Computed values

Formula	Space group	Theory	Remark	Energy of mixing from InP and InAs in the F-43m structure [meV/atom]
In4As3P	No. 215	WC	doubtful: it includes the strain energy of another functional's geometry	4.541
In2AsP	No. 115	r2SCANh	doubtful: it includes the strain energy of another functional's geometry	5.895